| crystal | space group | system | functional | remark | highest-frequency Γ mode without LO–TO splitting [1/cm] |
|---|---|---|---|---|---|
| ScBiS$_{3}$ | R3c, #161 | uniaxially strained by +0.8% along [1-100] | r²SCAN | without LO-TO splitting | 340 |